Simulation summary

A neutral Ga vacancy defect (site 3 of 7) in ordered In₀.₁₂₅Ga₀.₈₇₅As in P1, triclinic (32-atom host supercell) was studied in DFT-PBEsol (remark: doubtful), where its net spin moment of the cell equals 0.307 μB and its largest spin moment on one atom equals 0.051 μB. P at the Si position in ε-FeSi in P2₁3, cubic (x_P = 6.25%) was studied in DFT-PBEsol, where its net spin moment of the cell equals 1 μB and its largest spin moment on one atom equals 0.091 μB.